DFT results

r2SCAN run on Al2MoN4 (I-42d) finished: bulk elastic modulus = 188 GPa
r²SCAN+rVV10 run on S2ScTl (R-3m) finished: bulk elastic modulus = 59 GPa
r²SCAN+rVV10 run on ZrAs (Fm-3m) finished: bulk elastic modulus = 129 GPa
r2SCAN run on Ga4Ge4Ni3 (P-43m) finished: bulk elastic modulus = 106 GPa